Computed values

zinc-blende GaSb (F-43m), Sr on Ga's site by r2SCAN+rVV10 → unpaired electrons (charge +1) 0.0, unpaired electrons (charge 0) 1, unpaired electrons (charge -1) 0.0, local moment on the Sr atom (charge 0, in its PAW sphere) 0.02 μB